Computed values

MgMo2O4 (Fd-3m) was studied in Boltzmann equation in r2SCAN+U, where its relative contribution of phonon coherences to the lattice thermal conductivity at 300 K (BTE, r2SCAN+U) equals 1.59 % and its mean relative phonon linewidth at 300 K (r2SCAN+U) equals 0.5 %. Within r2SCAN meta-GGA, the (100) surface of CoRu3 (Cmmm) is found to have a surface energy σ of 2.78 J/m2. B3 MgTe was studied in G₀W₀@r2SCAN (with r2SCAN's spin-orbit coupling added), where its minimum vertical band gap from one-shot GW with spin-orbit coupling equals 3.93 eV and its calculated energy of the minimum direct gap above E_g in G₀W₀ with SO coupling equals 0.00 eV. Within r2SCAN meta-GGA, ScCoGa5 (P4/mmm) is found to have a smallest principal plasma frequency of 3.69 eV, a highest Drude plasma frequency along any direction of 5.19 eV, an a-axis plasma energy ħω_p of 5.19 eV, an ω_p (E ∥ b) of 5.19 eV, a plasma frequency for light polarized along c of 3.69 eV and a Fermi velocity (RMS average) of 6.86 10⁵ m/s. CaLu2Te4 (#10) was studied in r2SCAN+rVV10, where its net magnetization equals 0.00 μB/atom. Within r2SCAN meta-GGA, ScNi5 (P6/mmm) is found to have a width of the hyperbolic energy window of 0.00 eV, a C* of 3, a lightness L* of 83, a colour coordinate a* of 0.00, a colour coordinate b* of 3 and a minimum plasma frequency over polarization directions of 4.30 eV. Within HSE06, on the structure from r2SCAN, of the electrons alone, at long wavelengths, AgV2O6 (#2) is found to have a n_max − n_min of 0.627 and a refractive index (RI) of 2.623. Within r2SCAN+rVV10, the (010) surface of TiGeTe4 (#36) is found to have a surface energy σ of 0.19 J/m2. Within r2SCAN with independent particles and HSE06's gap, at 589 nm, ZnMoO4 (P-1) is found to have a refractive-index anisotropy Δn at 589 nm (when below the direct energy gap) of 0.021 and an index of refraction at λ = 589 nm (if hν is below the direct bandgap) of 1.98. Within r2SCAN with the gap of HSE06, with independent particles, alumotantite (AlTaO4) is found to have a maximum principal index of refraction at λ = 633 nm of 2.14. Ba2Cu2ThSe5 (C2/m) was studied in r2SCAN+rVV10, where its atomic volume equals 26.3 Å³ per atom. The (111) surface of Ba2BiIrO6 (R-3) was studied in r2SCAN meta-GGA, where its surface energy σ equals 0.60 J/m2. Within HSE06 hybrid DFT, LiPa3O8 (Pm-3m) is found to have a calculated E_g^dir of 4.35 eV, a calculated energy gap including spin-orbit interaction of 4.07 eV, a volumetric mass density of 9.27 g cm⁻³ and a ΔE vs. competing phases of -28 meV per atom. Within r2SCAN meta-GGA, AlTi2O5 (#12) (spin polarisation off) is found to have an atomic volume of 10.8 Å³ per atom. Within r2SCAN meta-GGA, the (11-1) surface of Cu5Sn (#12) is found to have a surface energy σ of 1.19 J/m2. SrZn2O3 (#71) was studied in r2SCAN meta-GGA, where its maximum directional lattice thermal conductivity at 300 K from the Boltzmann transport equation with r2SCAN equals 5.01 W/m·K. ordered MgTe0.8S0.2 (#119) (gap: G0W0, wavelength: 589, thickness: 500) was studied in an independent-particle absorption spectrum (r2SCAN, shifted to G0W0's gap), where its calculated energy of the absorption threshold above the fundamental gap equals 0.05 eV, its refractive index at 589 nm equals 2.20 and its optical birefringence at 589 nm equals 0.024. Within r2SCAN+U, PbNi2V2O8 (I41cd) (remark: without LO-TO splitting) is found to have a highest optical phonon frequency at Γ of 907 1/cm. YTaGe (#129) was studied in r2SCAN+rVV10, where its ω_p,mid/ω_p,max (principal values) equals 1, its flat-surface absorptance averaged over the solar spectrum equals 51 %, its visible light transmission (VLT) at 10 nm film thickness equals 26 %, its plasmonic quality factor −ε_1/ε_2 at 633 nm equals 0.00, its reflectivity R(λ = 633 nm) equals 49 % and its polarised reflectance contrast ΔR at 633 nm equals 1 points. Within BSE on r2SCAN, B2S2O9 (C2) is found to have an O K-edge linear dichroism of 3.90 Mb and an energy of the first O K-edge peak below the conduction band minimum (BSE) of 4.0 eV. Cu2BeGeS4 (#82) was studied in r2SCAN meta-GGA, where its net magnetization equals 0.00 μB/atom. LiAlMo2O8 (P-1) was studied in HSEsol, where its calculated VBM–CBM gap equals 5.26 eV. Within r2SCAN meta-GGA, KGaSb4 (#62) is found to have a maximum directional lattice thermal conductivity at 300 K from the Boltzmann transport equation with r2SCAN of 2.97 W/m·K. calcite-type VBO3 (R-3c) was studied in Boltzmann equation in r2SCAN+U (remark: without scattering by spins), where its r2SCAN+U Boltzmann-transport phonon thermal conductivity anisotropy factor (highest/lowest direction) at T = 300 K equals 1.04, its κ_lat along the lowest-conductivity axis (T = 300 K, BTE, r²SCAN+U) equals 31.18 W/m·K and its r2SCAN+U direction-averaged lattice thermal conductivity κ_L at 300 K equals 32.1 W/m·K. Within r2SCAN meta-GGA, SrCa4(PO4)3F (P63) is found to have a heat of formation of -3.25 eV per atom. Ca2Pd4In3 (#64) was studied in phonons alone in r2SCAN, at 300 K, where its electron MFP at 300 K from r²SCAN equals 8.1 nm. antiperovskite La3InO was studied in linear response in r2SCAN, where its λ_ep (r2SCAN) equals 0.33. Within r2SCAN meta-GGA, Ga4Sb2O9 (#55) is found to have an atomic volume of 12.8 Å³ per atom. Nd11Au4In9 (#65) was studied in r2SCAN, from the optical spectrum, where its plasma frequency of the conduction electrons equals 2.28 eV. Measurements on BiFeO3 (perovskite) find a saturation moment per atom of 0.01 μB (in a saturating field, 5 K, weak ferromagnetism of canted antiferromagnet, epitaxial film, SQUID magnetometry). Within r2SCAN+U+rVV10, rhombohedral BiFeO3 (R3c) is found to have a net magnetization of 0.00 μB/atom. Within r2SCAN meta-GGA, rock-salt CdS (#225) is found to have an EPC constant λ at an n-type doping level of 0.1 electrons/atom (r2SCAN) of 0.16, a logarithmic average phonon frequency ω_log at a doping of 0.1 electrons per atom in r2SCAN of 22.4 meV, a superconducting critical temperature T_c at an electron doping of 0.1 per atom (anisotropic theory, r2SCAN) of 0.0 K and a r2SCAN superconducting T_c for n-type doping of 0.1 electrons/atom of 0.0 K. Within r2SCAN meta-GGA, TmIrSn (#189) is found to have a TDDFT absorption depth at 30.4 nm of 11.3 nm, a TDDFT absorption depth at 58.4 nm of 18.2 nm, a TD-DFT reflectivity R at λ = 30.4 nm of 1.82 % and a TD-DFT reflectivity R at λ = 58.4 nm of 3.32 %.